Relaxed structures from a DFT study of interstitial H near the interface of amorphous Al2O3 on β-Ga2O3(-201)

They can include metastable forms and reference structures, such as a clean host or a free molecule. Learned potentials proposed many of the starting structures, and made any amorphous part.

A periodic cell (Al48Ga60HO162, charge -1), relaxed in r2SCAN:
271
Lattice="10.5862 0 0 0.3246 10.5813 0 0 0 25.3893" pbc="T T T"
Al 0.456 9.944 0.034
Ga 5.972 8.693 0.113
Ga 3.679 6.666 0.21
Ga 9.873 2.272 0.331
Ga 7.838 0.158 0.418
Ga 1.684 4.253 0.429
O 3.377 4.864 0.801
O 5.448 6.955 0.764
O 0.399 5.535 1.04
O 7.607 9.09 1.02
O 0.977 2.686 1.063
O 6.196 4.024 1.136
O 8.383 6.141 1.13
O 4.764 9.959 1.073
O 9.597 0.492 1.18
O 6.643 1.439 1.236
O 3.871 1.912 1.217
O 2.606 7.714 1.257
O 10.494 8.52 1.293
O 1.843 10.455 1.319
O 8.795 3.392 1.382
Ga 6.452 5.894 2.004
Ga 4.334 3.773 2.079
Ga 2.09 1.621 2.19
Ga 1.037 7.209 2.228
Ga 8.697 8.047 2.18
Ga 3.224 9.276 2.153
Ga 5.085 0.788 2.391
Ga 7.249 2.913 2.463
Ga 9.361 4.972 2.45
Ga 10.856 10.149 2.647
O 2.749 3.217 3.149
O 4.937 5.316 3.109
O 7.132 7.361 3.132
O 9.895 6.735 3.233
O 3.334 0.37 3.272
O 5.489 2.522 3.317
O 7.656 4.642 3.339
O 2.077 6.06 3.406
O 4.293 8.194 3.414
O 1.496 8.86 3.406
O 9.268 9.47 3.446
O 0.647 1.149 3.523
O 10.506 3.959 3.538
O 6.447 10.247 3.506
O 8.29 1.762 3.573
Ga 1.648 4.396 4.042
Ga 3.794 6.498 3.972
Ga 6.003 8.512 4.027
Ga 9.938 2.315 4.124
Ga 7.782 0.095 4.173
H 1.587 1.766 4.992
Ga 3.359 0.345 5.117
Ga 9.746 6.876 5.116
Ga 5.376 2.65 5.182
Ga 7.553 4.769 5.195
Ga 1.37 8.941 5.254
O 4.945 0.946 5.741
O 7.078 3.075 5.744
O 9.265 5.195 5.713
O 0.847 7.258 5.736
O 2.084 1.615 5.827
O 3.072 9.367 5.776
O 4.213 3.829 5.942
O 1.49 4.444 5.923
O 6.402 5.962 5.933
O 3.661 6.584 5.882
O 8.599 8.048 5.939
O 5.862 8.704 5.912
O 7.698 0.255 6.014
O 9.894 2.372 5.989
O 10.791 10.158 5.998
Ga 4.866 5.371 6.943
Ga 8.085 2.022 7.025
Ga 2.69 3.313 7.021
Ga 10.281 4.133 6.975
Ga 1.896 6.234 6.968
Ga 7.058 7.47 6.966
Ga 4.11 8.312 6.983
Ga 9.227 9.555 6.992
Ga 6.277 10.458 7.015
Ga 0.419 1.094 7.08
O 9.3 0.764 8.033
O 6.548 1.429 8.037
O 0.948 2.848 7.971
O 8.743 3.551 8.023
O 3.105 5.013 8.003
O 0.357 5.628 8.013
O 5.291 7.099 7.995
O 2.533 7.753 7.992
O 7.471 9.208 8.009
O 4.722 9.868 8.001
O 1.554 0.045 8.206
O 3.709 2.155 8.161
O 5.891 4.303 8.214
O 8.089 6.403 8.221
O 10.272 8.503 8.23
Ga 3.247 0.48 8.788
Ga 5.386 2.632 8.795
Ga 7.578 4.74 8.817
Ga 9.783 6.823 8.808
Ga 1.384 8.941 8.793
Ga 0.785 3.037 9.849
Ga 9.182 0.904 9.893
Ga 2.974 5.152 9.876
Ga 5.171 7.245 9.861
Ga 7.346 9.351 9.872
O 0.306 1.349 10.414
O 2.49 3.457 10.405
O 9.035 9.798 10.445
O 4.667 5.579 10.459
O 6.86 7.675 10.451
O 3.115 0.636 10.643
O 10.212 4.23 10.638
O 4.001 8.434 10.634
O 6.181 10.563 10.628
O 8.027 2.11 10.655
O 5.276 2.764 10.664
O 7.464 4.886 10.691
O 1.819 6.337 10.681
O 9.661 6.982 10.681
O 1.251 9.091 10.654
Ga 1.347 0.275 11.642
Ga 4.637 9.976 11.637
Ga 6.469 1.522 11.654
Ga 3.525 2.406 11.673
Ga 8.661 3.653 11.666
Ga 5.694 4.523 11.721
Ga 0.253 5.757 11.692
Ga 7.887 6.622 11.726
Ga 2.451 7.87 11.674
Ga 10.082 8.726 11.683
O 4.726 1.167 12.73
O 1.982 1.802 12.661
O 4.122 3.948 12.688
O 6.323 6.055 12.736
O 8.528 8.162 12.696
O 2.872 9.608 12.684
O 10.702 10.281 12.654
O 6.919 3.291 12.752
O 9.114 5.404 12.791
O 0.681 7.533 12.801
O 7.506 0.448 12.859
O 9.703 2.581 12.853
O 1.29 4.678 12.868
O 5.672 8.91 12.856
O 3.453 6.846 12.968
Ga 9.208 0.899 13.356
Ga 0.815 2.998 13.399
Ga 7.361 9.346 13.42
Ga 2.961 5.148 13.464
Ga 5.154 7.264 13.475
Al 2.785 9.732 14.447
Al 4.661 1.21 14.525
Al 6.875 3.379 14.541
Al 9.131 5.489 14.607
Al 0.556 7.639 14.606
O 6.287 1.76 15.019
O 4.441 10.155 14.96
O 8.531 3.871 15.097
O 10.766 5.972 15.13
O 1.288 0.244 15.161
O 9.076 0.986 15.198
O 0.731 2.919 15.233
O 5.656 4.526 15.223
O 2.158 8.235 15.171
O 2.872 5.05 15.277
O 8.006 6.673 15.331
O 5.324 7.371 15.328
O 7.258 9.489 15.266
O 3.518 2.308 15.367
O 9.982 8.753 15.406
Al 6.423 6.067 15.926
Al 1.85 1.718 16.016
Al 7.302 0.667 16.115
Al 4.054 3.896 16.102
Al 9.634 2.728 16.22
Al 5.556 9.052 16.17
Al 10.493 10.354 16.177
Al 1.35 5.153 16.448
Al 8.452 8.294 16.426
Al 2.336 8.307 16.972
O 5.642 0.125 17.073
O 0.1 1.373 17.134
O 7.97 2.244 17.092
O 10.467 4.176 17.192
O 8.721 10.197 17.238
O 6.745 8.08 17.344
O 3.942 9.047 17.267
O 2.635 4.166 17.438
O 6.916 5.246 17.405
O 1.5 6.779 17.351
O 1.03 9.451 17.462
O 2.598 1.035 17.553
O 5.084 3.508 17.672
O 9.303 7.191 17.706
Al 4.086 0.14 17.917
Al 6.965 3.404 18.099
Al 1.07 0.424 18.289
Al 8.198 5.946 18.365
Al 3.801 4.114 18.725
Al 0.319 7.427 18.684
Al 7.793 0.552 18.807
Al 10.208 4.109 18.922
O 8.455 4.258 18.993
Al 6.623 8.28 19.113
O 6.615 1.915 19.176
O 10.699 5.751 19.555
O 2.099 7.91 19.62
O 4.356 0.446 19.665
O 4.169 5.565 19.651
O 7.474 6.813 19.722
O 4.918 8.344 19.705
O 7.541 9.644 19.701
O 9.144 0.694 19.88
O 0.458 2.877 19.858
O 10.293 8.588 19.918
O 1.164 0.171 19.958
O 3.478 2.941 20.006
Al 3.604 7.179 20.105
Al 5.202 2.067 20.275
Al 1.93 3.073 20.822
Al 4.405 9.714 20.792
Al 10.524 1.277 20.899
Al 1.223 9.101 20.852
Al 9.05 9.614 20.86
O 5.808 3.724 20.959
Al 5.027 5.303 21.332
Al 0.323 5.832 21.302
Al 7.982 6.505 21.395
O 1.66 4.667 21.663
O 9.236 5.247 21.829
O 4.085 6.865 21.788
O 2.91 9.429 21.765
O 8.639 8.042 21.92
O 10.594 10.243 21.916
O 5.387 1.478 21.968
O 1.565 1.825 21.952
O 0.901 7.339 21.992
O 6.403 6.242 22.073
O 5.549 9.317 22.066
O 9.491 2.215 22.224
O 8.141 10.56 22.305
Al 6.157 0.072 22.733
Al 5.603 3.138 22.755
O 4.286 4.413 22.755
Al 5.478 7.649 22.821
Al 8.886 3.74 22.883
Al 9.255 0.653 23.212
Al 2.646 4.766 23.165
O 7.19 3.705 23.475
Al 3.097 9.417 23.555
Al 1.733 1.725 23.676
Al 0.976 7.381 23.729
Al 8.622 8.299 23.672
O 6.915 7.968 23.981
O 3.05 0.538 24.091
O 2.06 3.411 24.139
O 2.188 6.142 24.195
O 9.862 7.049 24.222
O 4.263 8.168 24.168
O 1.519 8.964 24.256
O 0.233 1.032 24.35
O 5.269 2.423 24.396
O 9.753 4.151 24.387
O 9.409 9.736 24.398
O 6.193 10.503 24.48
O 8.258 1.672 24.659
Al 4.49 0.974 25.131
Al 6.819 2.886 25.138
Al 9.581 5.662 25.276

A periodic cell (Al48Ga60HO162, charge -1), relaxed in r2SCAN:
271
Lattice="10.5862 0 0 0.3246 10.5813 0 0 0 25.3893" pbc="T T T"
Al 0.454 9.958 0.017
Ga 5.964 8.695 0.114
Ga 3.67 6.676 0.209
Ga 9.864 2.282 0.327
Ga 7.834 0.16 0.428
Ga 1.68 4.255 0.437
O 3.374 4.871 0.795
O 5.439 6.959 0.764
O 0.393 5.538 1.038
O 7.604 9.088 1.018
O 0.969 2.682 1.074
O 6.187 4.03 1.133
O 8.377 6.149 1.129
O 4.755 9.963 1.087
O 9.598 0.497 1.195
O 6.632 1.44 1.23
O 3.881 1.914 1.198
O 2.596 7.721 1.264
O 10.496 8.522 1.295
O 1.827 10.47 1.347
O 8.782 3.399 1.377
Ga 6.434 5.901 2.008
Ga 2.157 1.626 2.118
Ga 4.334 3.789 2.078
Ga 1.037 7.18 2.231
Ga 8.667 8.026 2.185
Ga 3.217 9.274 2.186
Ga 5.071 0.783 2.411
Ga 7.229 2.917 2.455
Ga 9.347 4.98 2.45
Ga 10.818 10.058 2.611
O 2.742 3.215 3.11
O 4.933 5.316 3.114
O 7.111 7.357 3.139
O 9.887 6.736 3.235
O 3.292 0.395 3.295
O 5.479 2.522 3.312
O 7.653 4.635 3.346
O 2.07 6.033 3.408
O 4.282 8.182 3.416
O 1.489 8.861 3.421
O 9.24 9.453 3.445
O 10.507 3.96 3.52
O 6.44 10.239 3.502
O 0.561 1.161 3.565
O 8.273 1.751 3.55
Ga 3.78 6.489 3.982
Ga 5.983 8.514 4.041
Ga 1.655 4.359 4.062
Ga 7.769 0.089 4.179
Ga 9.834 2.412 4.186
H 1.082 1.089 4.401
Ga 9.742 6.87 5.127
Ga 3.274 0.456 5.186
Ga 5.381 2.646 5.184
Ga 7.538 4.776 5.208
Ga 1.39 8.914 5.281
O 4.94 0.945 5.73
O 7.083 3.07 5.741
O 9.26 5.184 5.715
O 0.848 7.239 5.74
O 3.088 9.384 5.76
O 2.012 1.641 5.869
O 4.203 3.822 5.923
O 1.475 4.452 5.928
O 6.385 5.962 5.943
O 3.653 6.586 5.883
O 8.599 8.048 5.947
O 5.862 8.703 5.92
O 7.694 0.255 6.014
O 9.846 2.387 6.015
O 10.799 10.157 5.972
Ga 2.66 3.221 6.946
Ga 0.485 1.106 7.03
Ga 8.087 2.021 7.048
Ga 10.273 4.136 7.008
Ga 4.838 5.359 6.951
Ga 1.896 6.208 6.975
Ga 7.05 7.474 6.972
Ga 4.104 8.321 6.98
Ga 9.234 9.569 6.993
Ga 6.266 10.461 7.012
O 9.318 0.761 8.02
O 6.542 1.428 8.039
O 0.921 2.861 7.986
O 8.727 3.557 8.044
O 3.098 4.991 7.99
O 0.348 5.635 8.026
O 5.28 7.101 7.997
O 2.524 7.752 7.981
O 7.466 9.212 8.01
O 4.718 9.871 8.004
O 1.544 0.037 8.228
O 3.703 2.159 8.179
O 5.881 4.301 8.212
O 8.08 6.406 8.223
O 10.27 8.506 8.227
Ga 3.238 0.482 8.787
Ga 5.377 2.631 8.796
Ga 7.561 4.748 8.822
Ga 9.773 6.831 8.809
Ga 1.381 8.934 8.797
Ga 9.19 0.896 9.878
Ga 0.786 3.03 9.854
Ga 2.972 5.139 9.858
Ga 5.166 7.24 9.861
Ga 7.344 9.348 9.871
O 0.303 1.345 10.428
O 2.486 3.453 10.418
O 9.034 9.795 10.444
O 4.662 5.573 10.457
O 6.856 7.671 10.453
O 3.114 0.631 10.647
O 10.211 4.223 10.644
O 3.998 8.429 10.635
O 6.18 10.557 10.63
O 8.033 2.099 10.653
O 5.278 2.761 10.667
O 7.459 4.883 10.694
O 1.821 6.326 10.678
O 9.658 6.978 10.681
O 1.247 9.081 10.658
Ga 1.346 0.268 11.645
Ga 6.471 1.517 11.65
Ga 4.634 9.972 11.636
Ga 3.523 2.4 11.675
Ga 8.66 3.645 11.663
Ga 5.69 4.518 11.721
Ga 0.253 5.751 11.688
Ga 7.885 6.617 11.729
Ga 2.449 7.86 11.672
Ga 10.08 8.722 11.683
O 4.726 1.162 12.73
O 1.982 1.794 12.669
O 4.123 3.941 12.694
O 6.319 6.051 12.738
O 8.526 8.158 12.696
O 2.87 9.601 12.685
O 10.702 10.274 12.659
O 6.919 3.286 12.75
O 9.111 5.401 12.791
O 0.68 7.525 12.8
O 7.504 0.444 12.86
O 9.699 2.579 12.858
O 1.286 4.674 12.873
O 5.668 8.906 12.858
O 3.45 6.841 12.97
Ga 9.207 0.894 13.354
Ga 0.813 2.993 13.398
Ga 7.358 9.342 13.417
Ga 2.959 5.142 13.462
Ga 5.151 7.26 13.475
Al 2.784 9.728 14.446
Al 4.66 1.207 14.524
Al 6.875 3.375 14.539
Al 9.13 5.485 14.606
Al 0.555 7.635 14.604
O 6.286 1.757 15.021
O 4.44 10.152 14.962
O 8.528 3.867 15.101
O 10.764 5.969 15.132
O 1.287 0.238 15.163
O 9.075 0.981 15.198
O 0.73 2.914 15.234
O 5.656 4.522 15.222
O 2.157 8.231 15.169
O 2.872 5.046 15.277
O 8.006 6.669 15.331
O 5.323 7.367 15.329
O 7.256 9.485 15.264
O 3.518 2.304 15.367
O 9.981 8.749 15.406
Al 6.422 6.062 15.924
Al 1.85 1.713 16.014
Al 7.304 0.662 16.112
Al 4.053 3.893 16.101
Al 9.635 2.723 16.221
Al 5.557 9.048 16.169
Al 10.492 10.349 16.176
Al 1.349 5.15 16.447
Al 8.452 8.291 16.425
Al 2.336 8.303 16.969
O 5.643 0.121 17.075
O 0.098 1.368 17.135
O 7.971 2.236 17.098
O 10.467 4.173 17.192
O 8.721 10.191 17.236
O 6.744 8.078 17.343
O 3.941 9.043 17.267
O 2.634 4.163 17.438
O 6.913 5.244 17.405
O 1.502 6.776 17.352
O 1.029 9.444 17.464
O 2.597 1.031 17.552
O 5.082 3.506 17.672
O 9.303 7.189 17.706
Al 4.086 0.138 17.914
Al 6.963 3.402 18.098
Al 1.07 0.419 18.287
Al 8.196 5.946 18.365
Al 3.8 4.113 18.724
Al 0.318 7.428 18.682
Al 7.791 0.555 18.801
Al 10.207 4.11 18.922
O 8.454 4.259 18.994
Al 6.623 8.282 19.111
O 6.612 1.916 19.178
O 10.699 5.751 19.555
O 2.097 7.91 19.623
O 4.353 0.446 19.663
O 4.167 5.564 19.653
O 7.473 6.814 19.722
O 4.917 8.343 19.705
O 7.538 9.646 19.7
O 9.139 0.696 19.881
O 0.455 2.879 19.861
O 10.29 8.589 19.918
O 1.161 0.172 19.958
O 3.476 2.942 20.006
Al 3.603 7.178 20.104
Al 5.198 2.066 20.273
Al 1.929 3.077 20.822
Al 4.402 9.714 20.789
Al 10.522 1.278 20.896
Al 1.221 9.102 20.851
Al 9.047 9.616 20.856
O 5.806 3.724 20.96
Al 5.024 5.303 21.333
Al 0.323 5.835 21.302
Al 7.98 6.507 21.394
O 1.658 4.669 21.668
O 9.236 5.25 21.831
O 4.083 6.866 21.79
O 2.907 9.433 21.765
O 8.636 8.045 21.921
O 10.591 10.247 21.917
O 5.384 1.477 21.967
O 1.565 1.827 21.952
O 0.897 7.344 21.993
O 6.401 6.242 22.073
O 5.546 9.316 22.065
O 9.49 2.217 22.226
O 8.137 10.56 22.308
Al 6.153 0.071 22.73
Al 5.602 3.139 22.751
O 4.282 4.412 22.757
Al 5.476 7.648 22.82
Al 8.886 3.744 22.881
Al 9.25 0.656 23.209
Al 2.644 4.767 23.17
O 7.19 3.706 23.474
Al 3.098 9.42 23.553
Al 1.733 1.727 23.674
Al 0.972 7.386 23.729
Al 8.617 8.305 23.672
O 6.911 7.968 23.982
O 3.048 0.539 24.096
O 2.055 3.412 24.146
O 2.182 6.147 24.194
O 9.859 7.055 24.225
O 4.261 8.172 24.169
O 1.519 8.97 24.258
O 0.234 1.034 24.354
O 5.272 2.421 24.39
O 9.751 4.152 24.389
O 9.409 9.741 24.401
O 6.188 10.495 24.479
O 8.259 1.67 24.662
Al 4.5 0.97 25.126
Al 6.818 2.889 25.135
Al 9.576 5.666 25.274

A periodic cell (Al48Ga60HO162, charge +1), relaxed in HSE06:
271
Lattice="10.5862 0 0 0.3246 10.5813 0 0 0 25.3893" pbc="T T T"
Al 0.461 9.957 0.032
Ga 5.979 8.702 0.107
Ga 3.675 6.683 0.204
Ga 9.876 2.292 0.333
Ga 7.853 0.163 0.431
Ga 1.682 4.272 0.411
O 3.367 4.88 0.825
O 5.445 6.967 0.78
O 7.606 9.103 1.041
O 0.983 2.709 1.078
O 0.391 5.544 1.064
O 4.766 9.961 1.103
O 9.61 0.499 1.197
O 3.876 1.919 1.235
O 6.201 4.025 1.153
O 8.384 6.146 1.159
O 6.646 1.436 1.268
O 2.616 7.711 1.298
O 10.495 8.523 1.326
O 1.849 10.462 1.349
O 8.821 3.391 1.437
Ga 6.452 5.907 2.003
Ga 4.335 3.782 2.075
Ga 2.093 1.635 2.188
Ga 1.036 7.214 2.239
Ga 8.699 8.057 2.185
Ga 3.233 9.287 2.153
Ga 5.092 0.794 2.388
Ga 7.252 2.919 2.463
Ga 9.366 4.975 2.458
Ga 10.861 10.15 2.646
O 4.937 5.326 3.117
O 7.131 7.372 3.145
O 2.756 3.223 3.166
O 3.339 0.38 3.287
O 5.491 2.531 3.333
O 9.893 6.739 3.257
O 7.66 4.646 3.358
O 2.073 6.063 3.433
O 4.293 8.202 3.439
O 1.484 8.869 3.431
O 0.649 1.161 3.543
O 9.268 9.485 3.458
O 6.445 10.26 3.531
O 8.286 1.775 3.602
O 10.506 3.971 3.57
Ga 1.65 4.393 4.039
Ga 3.79 6.507 3.959
Ga 6.004 8.526 4.018
Ga 9.937 2.324 4.117
Ga 7.784 0.106 4.17
H 1.553 1.682 4.978
Ga 3.361 0.343 5.12
Ga 9.755 6.87 5.126
Ga 5.38 2.645 5.186
Ga 7.558 4.763 5.202
Ga 1.375 8.939 5.267
O 4.941 0.948 5.742
O 7.075 3.076 5.749
O 9.265 5.194 5.717
O 0.851 7.258 5.74
O 2.07 1.593 5.811
O 3.079 9.365 5.772
O 1.506 4.435 5.92
O 3.671 6.574 5.875
O 5.873 8.695 5.906
O 7.703 0.249 6.014
O 9.901 2.37 5.987
O 4.224 3.816 5.961
O 6.414 5.95 5.952
O 8.611 8.037 5.952
O 10.799 10.148 6.019
Ga 4.869 5.37 6.947
Ga 8.086 2.019 7.023
Ga 2.692 3.32 7.03
Ga 10.283 4.128 6.967
Ga 1.901 6.232 6.963
Ga 7.062 7.468 6.97
Ga 4.116 8.31 6.974
Ga 9.227 9.552 6.997
Ga 6.282 10.456 7.008
Ga 0.418 1.093 7.085
O 9.3 0.772 8.03
O 6.539 1.436 8.012
O 0.953 2.847 7.962
O 8.737 3.557 7.998
O 3.102 5.018 8
O 0.353 5.63 7.987
O 5.287 7.104 7.989
O 2.527 7.762 7.964
O 7.47 9.21 8.004
O 4.718 9.877 7.973
O 3.712 2.148 8.146
O 1.562 0.038 8.191
O 5.897 4.295 8.205
O 8.098 6.394 8.21
O 10.282 8.492 8.218
Ga 3.248 0.478 8.779
Ga 5.385 2.63 8.788
Ga 7.579 4.739 8.811
Ga 9.787 6.819 8.801
Ga 1.385 8.94 8.786
Ga 9.191 0.896 9.9
Ga 0.798 3.026 9.855
Ga 2.986 5.145 9.885
Ga 5.18 7.238 9.866
Ga 7.356 9.344 9.878
O 0.322 1.333 10.374
O 2.507 3.444 10.366
O 4.684 5.565 10.423
O 6.876 7.661 10.415
O 9.051 9.784 10.408
O 3.129 0.621 10.622
O 8.034 2.102 10.638
O 5.286 2.748 10.643
O 10.224 4.22 10.618
O 4.012 8.426 10.622
O 1.267 9.08 10.634
O 6.191 10.554 10.614
O 7.478 4.873 10.67
O 1.831 6.331 10.668
O 9.679 6.97 10.659
Ga 1.355 0.269 11.635
Ga 4.647 9.97 11.637
Ga 6.477 1.515 11.655
Ga 3.535 2.4 11.667
Ga 8.669 3.646 11.662
Ga 5.702 4.518 11.718
Ga 0.26 5.751 11.689
Ga 7.894 6.617 11.72
Ga 2.459 7.864 11.675
Ga 10.089 8.721 11.677
O 1.977 1.81 12.613
O 4.117 3.956 12.644
O 10.698 10.29 12.609
O 4.731 1.164 12.714
O 6.923 3.287 12.735
O 6.321 6.062 12.693
O 8.524 8.168 12.654
O 2.878 9.604 12.668
O 7.524 0.432 12.831
O 9.719 2.565 12.82
O 1.304 4.664 12.841
O 9.123 5.403 12.767
O 0.687 7.533 12.787
O 5.69 8.897 12.831
O 3.469 6.832 12.948
Ga 9.215 0.894 13.359
Ga 0.819 2.993 13.395
Ga 7.369 9.343 13.424
Ga 2.964 5.142 13.463
Ga 5.164 7.263 13.473
Al 2.796 9.725 14.442
Al 4.671 1.2 14.526
Al 6.889 3.371 14.54
Al 9.145 5.486 14.6
Al 0.562 7.639 14.61
O 4.454 10.142 14.934
O 6.3 1.749 14.992
O 1.298 0.24 15.138
O 8.55 3.865 15.064
O 0.194 5.968 15.109
O 9.086 0.974 15.188
O 0.737 2.899 15.215
O 5.67 4.521 15.208
O 2.165 8.232 15.16
O 2.879 5.032 15.264
O 8.018 6.668 15.311
O 5.346 7.366 15.312
O 7.269 9.484 15.259
O 3.528 2.3 15.358
O 9.985 8.753 15.401
Al 6.441 6.061 15.918
Al 1.855 1.703 16.008
Al 7.307 0.672 16.119
Al 4.062 3.889 16.108
Al 9.646 2.727 16.213
Al 5.567 9.047 16.169
Al 10.497 10.351 16.179
Al 8.458 8.292 16.43
Al 1.368 5.156 16.453
Al 2.339 8.312 16.967
O 5.641 0.124 17.053
O 0.11 1.369 17.12
O 7.972 2.26 17.055
O 10.491 4.168 17.181
O 8.719 10.206 17.24
O 1.5 6.786 17.343
O 6.753 8.079 17.34
O 3.95 9.044 17.253
O 2.663 4.186 17.434
O 6.93 5.246 17.391
O 2.604 1.026 17.543
O 1.038 9.457 17.451
O 5.096 3.517 17.669
O 9.306 7.192 17.705
Al 4.093 0.135 17.911
Al 6.976 3.403 18.082
Al 1.079 0.424 18.282
Al 8.204 5.944 18.361
Al 3.819 4.12 18.73
Al 0.323 7.418 18.686
Al 7.787 0.533 18.823
Al 10.214 4.106 18.912
O 8.464 4.255 18.973
Al 6.628 8.268 19.112
O 6.624 1.913 19.162
O 10.694 5.747 19.555
O 2.107 7.908 19.622
O 4.364 0.442 19.66
O 4.175 5.565 19.669
O 7.477 6.802 19.722
O 4.924 8.341 19.712
O 7.543 9.628 19.71
O 9.128 0.682 19.905
O 0.451 2.875 19.86
O 10.304 8.584 19.921
O 1.154 0.177 19.953
O 3.482 2.941 20.001
Al 3.608 7.178 20.116
Al 5.213 2.064 20.272
Al 1.93 3.069 20.812
Al 1.232 9.106 20.837
Al 4.408 9.713 20.789
Al 10.519 1.275 20.9
Al 9.059 9.601 20.86
O 5.805 3.719 20.97
Al 5.028 5.301 21.339
Al 0.321 5.823 21.3
Al 7.984 6.494 21.393
O 1.659 4.662 21.662
O 9.237 5.238 21.844
O 4.088 6.864 21.803
O 2.909 9.429 21.762
O 8.648 8.028 21.915
O 10.597 10.24 21.924
O 5.407 1.474 21.971
O 1.559 1.83 21.951
O 0.905 7.32 22.003
O 6.406 6.243 22.079
O 5.527 9.323 22.088
O 9.486 2.208 22.249
O 8.143 10.519 22.349
Al 6.153 0.066 22.746
Al 5.601 3.137 22.75
O 4.287 4.414 22.766
Al 5.479 7.647 22.818
Al 8.884 3.738 22.898
Al 9.266 0.644 23.211
Al 2.645 4.771 23.154
O 7.186 3.697 23.488
Al 3.1 9.414 23.547
Al 1.728 1.731 23.669
Al 0.972 7.382 23.731
Al 8.621 8.327 23.652
O 6.917 7.984 23.984
O 3.039 0.537 24.101
O 2.051 3.421 24.14
O 2.182 6.133 24.22
O 9.857 7.066 24.239
O 4.258 8.157 24.187
O 1.527 8.959 24.275
O 0.235 1.041 24.369
O 5.261 2.425 24.403
O 9.733 4.153 24.424
O 9.417 9.744 24.424
O 6.177 10.505 24.499
O 8.255 1.685 24.699
Al 4.479 0.981 25.127
Al 6.809 2.883 25.13
Al 9.576 5.682 25.286
